DFT results

DFT-PBEsol predicts that wurtzite silicon carbide has a structural energy difference relative to the R3m form of 3.02 meV atom⁻¹.